DFT results

formula  case  theory  remark  result
Si(110) surface with its remaining dangling bonds terminated by H  reaction SiHCl3(g) → SiCl3* + H* (dissociative adsorption) at two top atoms that face each other across a trough (bare Si and bare Si), lateral cell area of 1.25 nm²  transition-state theory on rev-vdW-DF2//r²SCAN+rVV10  r2SCAN+rVV10 missed its lab check on barriers  log10 k_ads→TS (k in s⁻¹) at 800 °C 12.4
(101)-oriented alpha-cristobalite SiO2 with a silanol number of 4.9 OH/nm2 (all single silanols)  reaction OH* + NH3 → NH2* + H2O (surface group's replacement), lateral cell size 1.63 nm²  transition-state theory on HSE06-D3(BJ)//r²SCAN+rVV10  not checked against measurements; a higher saddle may lie on the way  log10 surface reaction rate constant (s⁻¹, from the adsorbed state, 300 °C) -4.1; log10 surface reaction rate constant (s⁻¹, from the adsorbed state, 400 °C) -1.8
4H-SiC(0001), with one OH on each top Si atom  reaction O-H* + AlMe3 → O-AlMe2* + CH4 (first ligand exchange), 0.98 nm² cell  transition-state theory on r²SCAN+rVV10  this method missed its lab check on barriers; a lower path may exist; on the hexagonally stacked one of this polytype's two terraces  log10 surface reaction rate constant (s⁻¹, from the adsorbed state, 300 °C) 9.0; log10 surface reaction rate constant (s⁻¹, from the adsorbed state, 400 °C) 9.5
clean Co(0001)  reaction F* + H* → HF (ligand's removal by adsorbed hydrogen; following HF → F* + H*), lateral cell area of 0.84 nm²  transition-state theory on rev-vdW-DF2//r²SCAN+rVV10  not checked against measurements  lg(k/s⁻¹) at 100 °C -1.7; lg(k/s⁻¹) at 200 °C 1.7; lg(k/s⁻¹) at 300 °C 3.9; lg(k/s⁻¹) at 400 °C 5.5
β-Si3N4(0001) with respective NH2 and NH surface densities of 6.0 and 6.0 nm⁻²  reaction N-H* + Ti(OMe)4 → N-Ti(OMe)3* + MeOH (first ligand exchange), lateral cell size 1.50 nm²  transition-state theory on HSE06-D3(BJ)//r²SCAN+rVV10 with a ωB97M-V cluster correction  r2SCAN+rVV10 missed its lab check on barriers; the products lie above the transition state  log10 surface reaction rate constant (s⁻¹, from the adsorbed state, 100 °C) 4.6; log10 surface reaction rate constant (s⁻¹, from the adsorbed state, 200 °C) 6.4; log10 surface reaction rate constant (s⁻¹, from the adsorbed state, 300 °C) 7.6; log10 surface reaction rate constant (s⁻¹, from the adsorbed state, 400 °C) 8.5
otherwise chlorine-terminated Ge(001) 2x1 surface  reaction F* + H* → HF(g) (recombinative desorption) at the two atoms of one dimer (Ge-F and Ge-H), lateral cell area of 2.56 nm²  transition-state theory on RPBE//r²SCAN+rVV10  r2SCAN+rVV10 missed its lab check on barriers  lg(k/s⁻¹) at 300 °C -0.1; lg(k/s⁻¹) at 400 °C 1.9; lg(k/s⁻¹) at 500 °C 3.3
clean Cu(111)  reaction SiCl4 → SiCl3* + Cl* (dissociative adsorption), lateral cell area of 0.88 nm²  transition-state theory on r²SCAN+rVV10  this method missed its lab check on barriers  log10 k_ads→TS (k in s⁻¹) at 300 °C 6.3; log10 k_ads→TS (k in s⁻¹) at 400 °C 7.3
clean Si(001)-2x1 surface whose first and second atomic layers are Ge  reaction SiH3CH3(g) → SiH2CH3* + H* (dissociative adsorption) at the two atoms of one dimer (bare Ge and bare Ge), lateral cell area of 2.36 nm²  transition-state theory on HSE06-D3(BJ)//r²SCAN+rVV10  r2SCAN+rVV10 missed its lab check on barriers; a lower path may exist  log10 k_ads→TS (k in s⁻¹) at 800 °C 9.1; log10 k_ads→TS (k in s⁻¹) at 1000 °C 9.6